Simulation summary

With PBE, we obtain for NaLiCu2O2 (Immm) a calculated band-gap energy of 1.52 eV.
As measured, bulk LiGaTe2 (chalcopyrite, I-42d) has a band gap of 2.41 eV (single crystal, 298 K). With PBEsol, we obtain for the (11-20) facet of LiGaTe2 (lithium gallium telluride) (R3m, no. 160) (d_slab = 6.5 Å) a calculated band-gap energy of 1.04 eV.
In experiments on SiO2 (amorphous, fused silica), the band gap is 9.0 eV (298 K). With PBEsol, we obtain for low cristobalite (silica) a calculated band-gap energy of 5.40 eV.
Calculations on an ultrathin sheet of 3R-molybdenum disulfide (R3m, no. 160) (4-layer slab) with PBEsol yield a calculated band-gap energy of 0.85 eV.
Calculations on Cs5RbAu2Ge8 (Pm, no. 6) with LDA yield a calculated band-gap energy of 0.87 eV.
With r2SCAN+D3(BJ), we obtain for the (11-20) facet of BeSiP2 (R3m, no. 160) (d_slab = 5.4 Å) a calculated band-gap energy of 0.00 eV.
Calculations on vacancy-ordered double perovskite rubidium hexachloropalladate with r2SCAN yield a calculated band-gap energy of 1.45 eV.
Experimentally, CsH (Fm-3m) has a band gap of 4.4 eV (at zero pressure). Calculations on the (110) facet of CsCl-type cesium hydride (d_slab = 16.3 Å) with HSE06 yield a calculated band-gap energy of 2.68 eV.
Calculations on Na2Ag3Cl5 (C2/m, no. 12) with HSEsol yield a calculated band-gap energy of 3.09 eV.
With PBE, we obtain for the (11-20) facet of InGaNAs (P3m1, no. 156) (d_slab = 7.4 Å) a calculated band-gap energy of 0.31 eV.
Measurements on bulk Si (adamantine, Fd-3m) find a band gap of 1.12 eV (300 K). Calculations on the (111) facet of Si (silicon) (15.7 Å slab, dangling bonds saturated with H) with r2SCAN yield a calculated band-gap energy of 1.10 eV.
With HSE06@PBE, we obtain for the (11-20) facet of ordered ZnS0.5Se0.5 (P3m1, no. 156) (d_slab = 3.8 Å) a calculated band-gap energy of 3.95 eV.